Simulation summary

- the reaction PtCl2(CO)2* → PtCl2(CO)* + CO* on Si-terminated PtSi(011) (axes b < a < c) precovered with 3.8 N(CH3)2 per nm², 1.58 nm² cell: rev-vdW-DF2 (remark: DFT didn't follow the whole path) Pt-C distance in the transition state (breaking bond) 2.23 Å, magnitude of the transition state's imaginary frequency (rigid slab) 156 cm-1, net Bader charge on the adsorbate in the transition state -1.29 e, zero-point correction to the forward barrier -0.06 eV